According to r2SCAN+U, Co4Cu3LaO12 (Im-3) has a mean on-site interatomic force constant (IFC) for La of 267 N/m, a mean on-site interatomic force constant (IFC) for Cu of 384 N/m, a mean on-site interatomic force constant (IFC) for Co of 407 N/m and a mean on-site interatomic force constant (IFC) for O of 258 N/m.
According to DFT (r2SCAN), AlGd3C (Pm-3m) has a mean on-site interatomic force constant (IFC) for Gd of 102 N/m, a mean on-site interatomic force constant (IFC) for Al of 48 N/m and a mean on-site interatomic force constant (IFC) for C of 110 N/m.
At the DFT (r2SCAN) level, InBiO3 (R-3) shows a mean on-site interatomic force constant (IFC) for Bi of 180 N/m, a mean on-site interatomic force constant (IFC) for In of 227 N/m and a mean on-site interatomic force constant (IFC) for O of 137 N/m.
According to r2SCAN+rVV10, CaCl2O4 (Ccce) has a mean on-site interatomic force constant (IFC) for Ca of 120 N/m, a mean on-site interatomic force constant (IFC) for Cl of 385 N/m and a mean on-site interatomic force constant (IFC) for O of 205 N/m.
At the r2SCAN+rVV10 level, SnZrF6 (P2/c) shows a mean on-site interatomic force constant (IFC) for Zr of 420 N/m, a mean on-site interatomic force constant (IFC) for Sn of 124 N/m and a mean on-site interatomic force constant (IFC) for F of 111 N/m.
According to r2SCAN+U, SrMn2P2O8 (R-3) has a mean on-site interatomic force constant (IFC) for Sr of 57 N/m, a mean on-site interatomic force constant (IFC) for Mn of 144 N/m, a mean on-site interatomic force constant (IFC) for P of 993 N/m and a mean on-site interatomic force constant (IFC) for O of 318 N/m.
At the r2SCAN+rVV10 level, ZnPo (F-43m) shows a mean on-site interatomic force constant (IFC) for Zn of 78 N/m and a mean on-site interatomic force constant (IFC) for Po of 111 N/m.
At the r2SCAN+rVV10 level, Ag3TaTe4 (P-43m) shows a mean on-site interatomic force constant (IFC) for Ag of 76 N/m, a mean on-site interatomic force constant (IFC) for Ta of 242 N/m and a mean on-site interatomic force constant (IFC) for Te of 129 N/m.
According to r2SCAN+U, BaYFeO4 (Pnma) has a mean on-site interatomic force constant (IFC) for Ba of 107 N/m, a mean on-site interatomic force constant (IFC) for Y of 240 N/m, a mean on-site interatomic force constant (IFC) for Fe of 262 N/m and a mean on-site interatomic force constant (IFC) for O of 152 N/m.
According to DFT (r2SCAN), CoSbS3 (Pnma) has a mean on-site interatomic force constant (IFC) for Co of 229 N/m, a mean on-site interatomic force constant (IFC) for Sb of 123 N/m and a mean on-site interatomic force constant (IFC) for S of 142 N/m.
According to DFT (r2SCAN), L21 InAg2Nd has a mean on-site interatomic force constant (IFC) for Nd of 115 N/m, a mean on-site interatomic force constant (IFC) for Ag of 47 N/m and a mean on-site interatomic force constant (IFC) for In of 62 N/m.
According to DFT (r2SCAN), ZnLaPO (P4/nmm) has a mean on-site interatomic force constant (IFC) for La of 181 N/m, a mean on-site interatomic force constant (IFC) for Zn of 79 N/m, a mean on-site interatomic force constant (IFC) for P of 114 N/m and a mean on-site interatomic force constant (IFC) for O of 142 N/m.
At the r2SCAN+U level, FeNiAgF6 (P-31c) shows a mean on-site interatomic force constant (IFC) for Ag of 53 N/m, a mean on-site interatomic force constant (IFC) for Ni of 236 N/m, a mean on-site interatomic force constant (IFC) for Fe of 327 N/m and a mean on-site interatomic force constant (IFC) for F of 116 N/m.
At the r2SCAN+U level, CoAs2O4 (P42/m) shows a mean on-site interatomic force constant (IFC) for Co of 198 N/m, a mean on-site interatomic force constant (IFC) for As of 353 N/m and a mean on-site interatomic force constant (IFC) for O of 212 N/m.
At the DFT (r2SCAN) level, In2O3 (Pbca) shows a mean on-site interatomic force constant (IFC) for In of 255 N/m and a mean on-site interatomic force constant (IFC) for O of 185 N/m.
According to r2SCAN+U, MgVC2O6 (R-3) has a mean on-site interatomic force constant (IFC) for Mg of 154 N/m, a mean on-site interatomic force constant (IFC) for V of 224 N/m, a mean on-site interatomic force constant (IFC) for C of 919 N/m and a mean on-site interatomic force constant (IFC) for O of 419 N/m.
At the DFT (r2SCAN) level, Na4Sn2Si3O12 (R-3c) shows a mean on-site interatomic force constant (IFC) for Na of 44 N/m, a mean on-site interatomic force constant (IFC) for Sn of 475 N/m, a mean on-site interatomic force constant (IFC) for Si of 744 N/m and a mean on-site interatomic force constant (IFC) for O of 302 N/m.
According to r2SCAN+U, garnet-type Cr2Li3Na3F12 has a mean on-site interatomic force constant (IFC) for Na of 45 N/m, a mean on-site interatomic force constant (IFC) for Li of 93 N/m, a mean on-site interatomic force constant (IFC) for Cr of 481 N/m and a mean on-site interatomic force constant (IFC) for F of 125 N/m.
At the r2SCAN+rVV10 level, Bi4GeTe6S (P-3m1) shows a mean on-site interatomic force constant (IFC) for Bi of 77 N/m, a mean on-site interatomic force constant (IFC) for Ge of 39 N/m, a mean on-site interatomic force constant (IFC) for Te of 73 N/m and a mean on-site interatomic force constant (IFC) for S of 48 N/m.
According to DFT (r2SCAN), calcium ferrite-type In2SrO4 has a mean on-site interatomic force constant (IFC) for Sr of 134 N/m, a mean on-site interatomic force constant (IFC) for In of 253 N/m and a mean on-site interatomic force constant (IFC) for O of 159 N/m.
According to DFT (r2SCAN), CrNdOSe2 (C2/m) has a mean on-site interatomic force constant (IFC) for Nd of 153 N/m, a mean on-site interatomic force constant (IFC) for Cr of 182 N/m, a mean on-site interatomic force constant (IFC) for O of 160 N/m and a mean on-site interatomic force constant (IFC) for Se of 122 N/m.
At the DFT (r2SCAN) level, Zr2FePdBi2 (I-42d) shows a mean on-site interatomic force constant (IFC) for Zr of 152 N/m, a mean on-site interatomic force constant (IFC) for Fe of 150 N/m, a mean on-site interatomic force constant (IFC) for Pd of 149 N/m and a mean on-site interatomic force constant (IFC) for Bi of 169 N/m.
At the DFT (r2SCAN) level, Ru2LaSi2 (I4/mmm) shows a mean on-site interatomic force constant (IFC) for La of 94 N/m, a mean on-site interatomic force constant (IFC) for Ru of 250 N/m and a mean on-site interatomic force constant (IFC) for Si of 192 N/m.
At the r2SCAN+U level, CoYF5 (C2/c) shows a mean on-site interatomic force constant (IFC) for Y of 272 N/m, a mean on-site interatomic force constant (IFC) for Co of 221 N/m and a mean on-site interatomic force constant (IFC) for F of 109 N/m.